TASK on r2SCAN geometries predicts that Si3Ge (P-4m2) at a substitutional Al doping level of 1.5×10²¹/cm³ (4.17% of Si positions) (ordered alloy, periodic array of neutral dopants, site beside 2 Si and 2 Ge, at the undoped r2SCAN lattice, site symmetry mm2, no spin-orbit coupling) (remark: the same calculation in HSE06 missed its lab check; another form is close in energy, and other methods may prefer it) has a computed change in the band gap (undoped host with as many holes in jellium) of 0.034 eV, an optical effective mass (undoped host with as many holes in jellium) of 0.345 m_e and a unscreened plasma energy (undoped host with as many holes in jellium) of 2.45 eV.